Calculated properties

* N1 Ta2 in No. 162, Br bound to the Ta vacancy, bromine with 7 Ta and 4 N in its coordination shell: r²SCAN Bader charge of Br -0.67 e, Bader volume of Br 18.2 Å³